{"compound": "Cl-covered Ge(110)", "system": "reaction BH3(g) + Cl* → BH2* + HCl(g) (exchange with a surface group; the two bonds swap partners) at a surface Ge atom, 1.36 nm² cell", "method": "r2SCAN+rVV10", "remark": "includes the strain of a crowded layer", "length of the newly formed B-Ge bond in the product [Å]": 2.10}